First-principles data

[DFT-PBEsol] Sn3SiGe2N8 (Pm): excess enthalpy over a mechanical mixture of P21/m Si2GeN4 and P21/m Sn2GeN4 = 56.18 meV/atom
[DFT-PBEsol] orthorhombic palladium monosilicide (100), film 11.1 angstroms in thickness: workfunction = 4.88 eV
[vdW-DF-C09] gamma''-NbNi3 (100), film 5.4 angstroms in thickness (remark: doubtful: it includes the strain energy of another functional's geometry): surface formation energy = 3.28 J/m²
[PBE+D3(BJ)] Hf2ZrTiN4Br4 (Fmm2), sheet, 1 layer: electron effective mass m* = 0.34 m_e
[PBE+D3(BJ)] ordered Hf0.75Zr0.25Se2 (P-3m1), neutral Hf-site vacancy (site 1 of 2), 36-atom simulation cell: average outward breathing displacement of the defect's nearest neighbours = -0.129 angstrom, largest host-atom relaxation distance = 0.145 angstrom
[DFT-r2SCAN] aluminum tantalate (C2/m): ΔH_f = -3.24 eV atom⁻¹
[DFT-PBE] TiIrSi2, (010)-oriented film, approximately 9 Å thick, indexed in the unit cell of the ordered structure: workfunction = 4.82 eV
[DFT-PBEsol] ordered In0.5Ga0.5P (11-20) (P3m1), film 8.1 angstroms in thickness: E_vac − E_VBM = 5.47 eV
[r²SCAN+D3(BJ)] InGa2Se3 (Cm): average spacing between neighboring layers = 8.198 angstrom
[r²SCAN+rVV10] ordered Mg0.25Zn0.75O (Pm), Ni substituting for Zn (site 2 of 6), sublattice concentration 1/12: total magnetic moment per cell = 2 μB, largest local spin magnetic moment μ_spin = 1.669 μB
[rSCAN] sodium disulfide (P31m), neutral native Na interstitial, 36-atom simulation cell (remark: doubtful): total magnetic moment per cell = 0.950 μB
[rev-vdW-DF2] D019 WIr3 (P63/mmc), (0001) surface, 6.6 Å film (remark: doubtful: it includes the strain energy of another functional's geometry): surface formation energy = 3.06 J/m²